Compound	Symmetry	System	Functional	Remark	Result
AlMo3	No. 223	W on the Mo site (WMo), rich limits set by the pure elements or spontaneous vacancies, ignoring other compounds	optB86b-vdW on r2SCAN geometries	not checked against measurements	solution energy (Mo-rich, W from bulk W) 0.22 eV; solution energy (Al-rich, W from bulk W) -0.09 eV
MoP	P-6m2	interstitial Ta	RPBE on r2SCAN geometries	not checked against measurements; it pushes an atom of Mo off its site	solution energy (against bulk Ta) 6.59 eV
AlTa2C	No. 194	Pd at an interstitial site (Pd(i))	PBEsol on r2SCAN geometries	not checked against measurements	solution energy (against bulk Pd) 0.27 eV
V2N	P-31m	interstitial Ti	r²SCAN	not checked against measurements; it pushes an atom of V off its site	solution energy (against bulk Ti) 4.69 eV
Al3Ru2	No. 139	Co on the Ru site (CoRu)	PBEsol on r2SCAN geometries	not checked against measurements	solution energy (against bulk Co and bulk Ru) 0.41 eV
an extra Hf atom in amorphous HfO2	-	charge +4, Fermi level at mid-gap, mean over cells' lowest sites	r²SCAN	not checked against measurements; a learned potential made the glass; the glass settled further in some cells	solution energy (against bulk Hf) -4.50 eV; solution energy (against a free Hf atom) -10.86 eV
NiSi2	No. 225	V_Ni–N complex, N next to 3 Si, including the vacancy's formation, N taken from NH3 with release of H2, removed Ni referred to the pure element	RPBE on rescaled r2SCAN geometries	not checked against measurements	solution energy (without zero-point energy) 3.77 eV; solution energy (with zero-point energy from r2SCAN) 3.38 eV
Mo3Si	No. 223	Co on the Mo site (CoMo)	r²SCAN	not checked against measurements	solution energy (against bulk Co and bulk Mo) 1.29 eV
WC	P-6m2	interstitial Re	optB86b-vdW on r2SCAN geometries	not checked against measurements	solution energy (against bulk Re) 11.36 eV
Mo2C	No. 60	Rh on the C site (RhC), rich limits set by the pure elements or spontaneous vacancies, ignoring other compounds	optB86b-vdW on r2SCAN geometries	not checked against measurements	solution energy (Mo-rich, Rh from bulk Rh) 4.28 eV; solution energy (C-rich, Rh from bulk Rh) 4.84 eV
ZrC	Fm-3m	Mn on C's site, rich limits set by the pure elements or spontaneous vacancies, ignoring other compounds	optB86b-vdW on r2SCAN geometries	not checked against measurements	solution energy (Zr-rich, Mn from bulk Mn) 4.69 eV; solution energy (C-rich, Mn from bulk Mn) 5.88 eV
amorphous In2O3	-	one H2 molecule, at one cell's lowest site, centred 2.14 Å from the nearest atom of the undisturbed glass, closest contact H to O 1.98 Å	r2SCAN on r2SCAN+rVV10 geometries	not checked against measurements; a learned potential made the glass; for the intact gas, which may also react with the glass	solution energy (from the free gas, negative if bound) 0.72 eV